Calculated properties

* BiF₅K₂ in Cmcm, No. 63: r²SCAN calculated density 4.46 g/cc, energy relative to the most stable decomposition products 8 meV per atom, cohesive energy 3.88 eV atom⁻¹